We ran r2SCAN+rVV10 on the (20-1) surface of Ag2CdGeTe2Se2 [C2] (ending in Ag over Se, from the bulk band edges) and found that its E_vac − E_CBM is 5.3 eV.
When the (103) surface of tetragonal LaOCl [P4/nmm] (ending in Cl over LaO) is calculated with r²SCAN, the E_surf is 0.6 J/m².
When a Ba6O8Zr(1 0 0) slab [Fm-3m] (terminated by Ba2ZrO4 over O, from the bulk band edges) is calculated with HSE06, the E_vac − E_CBM is 0.6 eV.
When a missing selenium atom in ordered CdTe0.25Se0.75 [P-43m] (under the most favorable growth conditions for the defect) is calculated with r2SCAN+rVV10 with HSE06 band edges (remark: further charges may be stable), the E_form at the VBM (q = +2) is -0.31 eV, the E_form at the VBM (q = +1) is 0.97 eV and the E_form at the VBM (q = 0) is 1.49 eV.
When a substitutional cobalt impurity at the copper site in CaCuN [P4_2/mmc] is calculated with r2SCAN with HSE06 band edges (remark: further charges may be stable), the zero-phonon energy for electron capture at a centre of charge +1 is 0.83 eV, the lattice relaxation energy for electron capture by the +1 charge state is 0.17 eV, the Eem (radiative e⁻ capture, initial charge +1) is 0.67 eV and the full width at half maximum of the emission band at room temperature for electron capture at charge +1 is 0.22 eV.
When a beta-Ga2Se3(0 1 0) slab (terminated by Se over GaSe) is calculated with r²SCAN, the surface relaxation Δz of the outer Se atoms (relative to the slab center, outward positive) is 0.07 Å.
We ran r2SCAN with HSE06 band edges on Br on Se's site in Na2Se3 [Pnma] (site 4c at 0.02 0.25 0.65) (remark: further charges may be stable) and found that its trap level Et − Ev (1+/1-) is 0.45 eV and its trap depth Ec − Et (1+/1-) is 0.95 eV.
We ran DD-RSH-CAM on K vacancy in KHfS2F [P21/m] (remark: further charges may be stable) and found that its acceptor ionization energy (0/1-) is 0.84 eV and its trap depth Ec − Et (0/1-) is 2.86 eV.
When a tin-on-sulfur antisite in HfS3Sn [Pnma] (multiplicity 4, Wyckoff letter c, fractional position 0.17, 0.25, 0.49) is calculated with r2SCAN+rVV10 with HSE06 band edges (remark: further charges may be stable), the number of unpaired spins in charge state +4 is 0.00, the number of unpaired spins in charge state +3 is 1, the number of unpaired spins in charge state +1 is 1, the number of unpaired spins in charge state -1 is 1 and the number of unpaired spins in charge state -2 is 0.00.
We ran HSE06 on a Ni4O5Zn(0 1 0) slab [Immm] (terminated by Ni4O5Zn over Ni4O5Zn, from the bulk band edges) and found that its E_vac − E_CBM is 1.8 eV.
When a neutral S vacancy in Bi2S6O21 [P-1] (site 2i at 0.2 0.67 0.91, S-rich) is calculated with r²SCAN, the formation energy is 6.9 eV.
We ran r²SCAN on N_i migration in diamond-cubic Si [Fd-3m] (+1 charge state) (remark: The lowest form's or the saddle's largest moves, in the smaller cell and then in HSE06, add up to over 0.8 Å, so HSE06's value is less sure) and found that its Em along [0 1 1] is 1.08 eV and its upper bound on the 3D migration barrier is 1.13 eV.